Simulation summary

DFT-r2SCAN predicts that an In dopant on a Pb site (InPb) (site 3 of 3) in Sn2TiPb3O9 in P3m1, #156 (1 in every 6 substituted) has an energy of substitution of 1.2 eV.

DFT-PBEsol gives a (110) slab of CuNiTe in F-43m, #216 (4.1 Å thick) a DOS within ~0.2 eV of EF of 1.135 states/eV per atom.

DFT-r2SCAN predicts that a Pb dopant on a Li site (PbLi) in Ca2LiNTe in P4/mmm, #123 (1 in every 6 substituted) (remark: doubtful) has an energy of substitution of 2.8 eV.

DFT-PBEsol predicts that Al8NbPt6 in P-31m, #162 (dopants on mutually distant sites) has a DOS within ~0.4 eV of EF of 0.355 states/eV per atom and a pair interaction energy (negative = attractive) of -0.044 eV.

MACE-MPA-0 (machine-learned potential) predicts that Na2Li2V4Se5S3 in Cm has a mixing enthalpy with respect to P-3m1 NaLiV2S4 and P-3m1 NaLiV2Se4 of 16.62 meV atom⁻¹.

DFT-PBEsol predicts that a (010) slab of RhZrGe in Pnma, #62 (6.0 Å thick) (remark: doubtful: the cells may differ in a second way, such as a distortion that only some of them made, so their differences needn't come from the stated change) has a DOS within ~0.2 eV of EF of 0.654 states/eV per atom.

DFT-PBEsol predicts that a Si dopant on a P site (SiP) in FePO4 in C2, #5 (1 in every 4 substituted) has a unit-cell parameter a of 7.389 Å, a b lattice parameter of 7.568 Å, a unit-cell edge length c of 5.239 Å, a mean distance between the dopant and its 4 nearest neighbours of 1.629 Å and a change in average atomic volume of 0.186 %.

PET-OMat-S (machine-learned potential) predicts that Na3Ba3As2Bi in P-62m, #189 has a frequency of the lowest Γ-point optical mode (negative values denote imaginary frequencies) of 53.20 cm-1.

DFT-PBEsol gives an As dopant on a Ge site (AsGe) (site 4 of 5) in SnGe5 in P63mc, #186 (1 in every 40 substituted) (remark: doubtful) an energy of substitution of 0.3 eV.

PBE0 gives GaCuZnBeSe4 in I-4, #82 a V/N of 21 Å^3/atom.

DFT-r2SCAN gives a (110) slab of GaMn2Ge in I4mm, #107 (3.8 Å thick) a surface energy σ of 1.1 J m-2.

DD-PBE0 gives a K dopant on a Sr site (KSr) in Lu2SrO4 in Fddd, #70 (1 in every 4 substituted) a calculated maximum gap around the Fermi energy of 4.567 eV, a total magnetic moment per cell of 1 μ_B and a maximum site-projected spin moment of 0.185 μ_B.

MACE-MPA-0 (machine-learned potential) predicts that a neutral missing Te atom (VTe) (8-fold site) in Au2Y7Te2 in Imm2, #44 (33-atom cell, μi = μi(pure element)) has a defect formation enthalpy ΔHf of 4.1 eV.

HSE06+D3(BJ) predicts that Ta substituting for Nb (4-fold site) in Nb2W2S5Te3 in Pm (1 in 4) has a DOS within ~0.4 eV of EF of 0.303 states/eV per atom.

AM05 predicts that Cd4As3P5 in P1, #1 (remark: doubtful: it includes the strain energy of another functional's geometry) has an E_form of -0.1 eV atom⁻¹.

DFT-r2SCAN gives a neutral missing O atom (VO) in Ga2CdO4 in P-42m, #111 (28-atom cell, μi = μi(pure element)) a defect formation enthalpy ΔHf of 4.1 eV.